Calculations on AuInGeS4 (I-4) with WC yield a calculated bandgap of 0.90 eV.

Calculations on ordered AlZrTe0.5Se0.5 (P4mm) (+2% isotropic strain within the (110) plane) with revTPSS yield a calculated bandgap of 0.00 eV.

With M08-HX, we obtain for Mg3Cd3S4Se2 (P3m1) (+1.5% isotropic strain within the (0001) plane) a calculated bandgap of 4.56 eV.

With r²SCANh, we obtain for Sn3PtS2Se6 (P2/m) a calculated bandgap of 1.25 eV.

With HSE12s, we obtain for Co2CuAl4 (C2/m) a calculated bandgap of 0.00 eV.

With GW (G₀W₀@PBEsol), we obtain for GaAl2PAs2 (Imm2) (-2% isotropic strain within the (100) plane) a calculated bandgap of 1.73 eV.

Calculations on ordered Zr0.5Ti0.5Ta6W (Fm-3) with DFT (PBEsol) yield a calculated bandgap of 0.00 eV.

With PBE0@PBE, we obtain for double perovskite Sr2AlSbO6 a calculated bandgap of 4.77 eV.

Calculations on Ru3Pt2Ni (P3m1) with DFT (LDA) yield a calculated bandgap of 0.00 eV.

Calculations on ordered CuIn0.5Ga0.5S2 (I-42m) (at 6 gigapascals) with HSEsol yield a calculated bandgap of 1.63 eV.

Calculations on V2GaC MAX phase (+1% isotropic strain within the (0001) plane) with DFT (r2SCAN) yield a calculated bandgap of 0.00 eV.

Calculations on Pb2CdSnTe4 (P4mm) (29% unlike-species pairs, P4mm ordering) with DFT (r2SCAN) yield a calculated bandgap of 0.00 eV.

With r²SCAN+SOC, we obtain for MgLa2Zn3 (P4/mmm) a calculated bandgap of 0.00 eV.

With optPBE-vdW, we obtain for SrCoPdO6 (P-31m) (-1% uniaxial strain along [0001]) a calculated bandgap of 0.00 eV.

Calculations on SrCaIrAuIn4 (P1) (+1% isotropic strain within the (001) plane) with hybrid DFT (HSE06) yield a calculated bandgap of 0.00 eV.

With DFT (PBEsol), we obtain for Ni6PtGe4 (P3m1) (+4.5% shear deformation between [11-20] and [0001]) a calculated bandgap of 0.00 eV.